Calculated properties

compound & space group & functional & formation energy from the elements [eV atom⁻¹] \\
\hline
Cs2Cl & P4/nmm, no. 129 & vdW-DF3-opt2 & -1.40 \\
ScBeB & P6_3/mmc, no. 194 & r2SCAN+rVV10 & -0.41 \\
BeBO3 & P2_1/c, no. 14 & DFT-r2SCAN & -2.29 \\
Sc2BeSi3 & P6/mmm, no. 191 & r2SCAN+rVV10 & -0.60 \\